Calculated properties

Q: What does DFT (r2SCAN) give for triclinic Ba2H5P3O10 (space group P1) (nonmagnetic calculation)?
A: The density is 3.31 g/cm³ and the cohesive energy per atom is 4.84 eV/atom.

Q: What does DFT (PBE) give for tetragonal CrCa2SrO5 (space group I4/mcm)?
A: The density is 4.05 g/cm³, the energy relative to competing phases is 60 meV/atom and the cohesive energy per atom is 5.39 eV/atom.

Q: What does DFT (PBE) give for triclinic WHfO5 (space group P-1)?
A: The density is 8.32 g/cm³ and the cohesive energy per atom is 7.03 eV/atom.

Task: estimate the r2SCAN+rVV10 result for Zr2CCl2 (space group P-3m1).
Answer: density 4.81 g/cm³, energy relative to competing phases -127 meV/atom, cohesive energy per atom 6.25 eV/atom and total density of states (TDOS) at E_F 0.28 per eV per atom

Task: estimate the r2SCAN+rVV10 result for tetragonal Al3LiP2Se2 (space group P-4m2).
Answer: density 2.97 g/cm³, energy relative to competing phases 10 meV/atom and cohesive energy per atom 4.15 eV/atom

Task: estimate the r2SCAN+rVV10 result for monoclinic AuCuI2 (space group P21/m).
Answer: density 7.48 g/cm³, energy relative to competing phases 107 meV/atom and cohesive energy per atom 2.74 eV/atom

Task: estimate the DFT (r2SCAN) result for orthorhombic InNi2Lu2 (space group Cmmm).
Answer: density 10.16 g/cm³, energy relative to competing phases -28 meV/atom, cohesive energy per atom 4.63 eV/atom and total density of states (TDOS) at E_F 0.48 per eV per atom

Q: What does r2SCAN+rVV10 give for orthorhombic AlCsBr4 (space group Pnma)?
A: The density is 3.64 g/cm³, the energy relative to competing phases is 5 meV/atom and the cohesive energy per atom is 3.37 eV/atom.